Computed values

formula & symmetry & system & functional & result \\
\hline
Lu$_{2}$In & P6$_{3}$/mmc & (10$\bar{1}$0) surface plane, LuIn termination above 2 Lu & r2SCAN & displacement of surface lutetium atoms away from the middle of the slab 0.01 angstrom; displacement of surface indium atoms away from the middle of the slab -0.08 angstrom \\
Ti2VIn & P4/mmm & (101) surface, ending in half a plane of V over Ti & r2SCAN & displacement of surface vanadium atoms away from the middle of the slab -0.15 angstrom \\
ordered Cd$_{0.75}$Zn$_{0.25}$O & Pmn2$_{1}$ & (110) surface plane, ZnO termination above CdO & r2SCAN & displacement of surface zinc atoms away from the middle of the slab -0.38 angstrom; displacement of surface oxygen atoms away from the middle of the slab 0.06 angstrom \\
chondrodite (Mg$_{5}$Si$_{2}$O$_{8}$F$_{2}$) & - & (001) surface plane, O termination above MgO & r2SCAN & displacement of surface oxygen atoms away from the middle of the slab -0.18 angstrom \\
AgIn$_{3}$P$_{2}$Te$_{2}$ & P$\bar{4}$m2 & (001) surface plane, a half-occupied layer of Ag termination above Te & r2SCAN+rVV10 & displacement of surface silver atoms away from the middle of the slab -1.43 angstrom \\
RhIn$_{3}$ & P4$_{2}$/mnm & (111) surface plane, a half-occupied layer of In termination above In & r2SCAN & displacement of surface indium atoms away from the middle of the slab 0.05 angstrom \\
3R-CaGe2 & R-3m & (0001) surface, ending in half a plane of Ca over Ge & r2SCAN & displacement of surface calcium atoms away from the middle of the slab -0.24 angstrom \\
Sc$_{4}$Se$_{3}$S$_{2}$ & C2/m & (001) surface plane, S termination above Sc & r2SCAN & displacement of surface sulfur atoms away from the middle of the slab 0.01 angstrom \\
Ba3Ca2Si2N6 & C2/c & (11-1) surface, ending in half a plane of Ca over N & r2SCAN & displacement of surface calcium atoms away from the middle of the slab -0.19 angstrom \\
YPdZn$_{2}$ & Cmcm & (010) surface plane, Y termination above 2 Zn & r2SCAN & displacement of surface yttrium atoms away from the middle of the slab -0.14 angstrom \\
Cu$_{3}$AlSe$_{4}$ & I$\bar{4}$2m & (001) surface plane, a half-occupied layer of Cu termination above 2 Se & r2SCAN & displacement of surface copper atoms away from the middle of the slab -2.31 angstrom \\
SrMg$_{5}$P$_{4}$ & P$\bar{3}$m1 & (10$\bar{1}$2) surface plane, Mg termination above Mg and P & r2SCAN & displacement of surface magnesium atoms away from the middle of the slab -0.27 angstrom \\
NaBC$_{4}$O$_{8}$ & Cmcm & (100) surface plane, O termination above O and C & r2SCAN & displacement of surface oxygen atoms away from the middle of the slab -0.04 angstrom \\
Gd$_{2}$IrO$_{6}$ & P2$_{1}$2$_{1}$2$_{1}$ & (010) surface plane, Gd termination above O & r2SCAN & displacement of surface gadolinium atoms away from the middle of the slab -0.38 angstrom \\
CaLaRh$_{2}$N$_{2}$ & P$\bar{4}$m2 & (001) surface plane, a half-occupied layer of Ca termination above RhN & r2SCAN & displacement of surface calcium atoms away from the middle of the slab -0.29 angstrom \\
Ca$_{10}$Bi$_{4}$O$_{3}$ & I4/mmm & (103) surface plane, a half-occupied layer of Ca termination above CaO & r2SCAN+rVV10 & displacement of surface calcium atoms away from the middle of the slab 0.11 angstrom \\
YPtGa & Pnma & (101) surface plane, YPt termination above Y & r2SCAN & displacement of surface yttrium atoms away from the middle of the slab -0.15 angstrom; displacement of surface platinum atoms away from the middle of the slab -0.40 angstrom \\
VCrMnAl & F$\bar{4}$3m & (110) surface plane, VCrMnAl termination above VCrMnAl & r2SCAN & displacement of surface vanadium atoms away from the middle of the slab -0.03 angstrom; displacement of surface chromium atoms away from the middle of the slab 0.10 angstrom; displacement of surface manganese atoms away from the middle of the slab 0.04 angstrom; displacement of surface aluminum atoms away from the middle of the slab 0.07 angstrom \\
CsCl-type SrS & - & (111) surface plane, a half-occupied layer of Sr termination above S & r2SCAN & displacement of surface strontium atoms away from the middle of the slab -0.33 angstrom \\
Y$_{3}$Cu$_{3}$Sb$_{4}$ & I$\bar{4}$3d & (110) surface plane, a half-occupied layer of Sb termination above YCu & r2SCAN & displacement of surface antimony atoms away from the middle of the slab -0.05 angstrom \\
Ce$_{5}$Tl$_{3}$ & I4/mcm & (110) surface plane, a half-occupied layer of Tl termination above 2 Ce & r2SCAN & displacement of surface thallium atoms away from the middle of the slab -0.81 angstrom \\
TlTmSe$_{2}$ & R$\bar{3}$m & (10$\bar{1}$4) surface plane, Se termination above TlTm & r2SCAN+rVV10 & displacement of surface selenium atoms away from the middle of the slab -0.03 angstrom \\
WAl$_{12}$ & Im$\bar{3}$ & (211) surface plane, a half-occupied layer of Al termination above Al & r2SCAN & displacement of surface aluminum atoms away from the middle of the slab -0.20 angstrom \\
Co$_{2}$VAl & Fm$\bar{3}$m & (110) surface plane, Co$_{2}$VAl termination above Co$_{2}$VAl & r2SCAN & displacement of surface vanadium atoms away from the middle of the slab -0.04 angstrom; displacement of surface aluminum atoms away from the middle of the slab 0.11 angstrom; displacement of surface cobalt atoms away from the middle of the slab -0.12 angstrom \\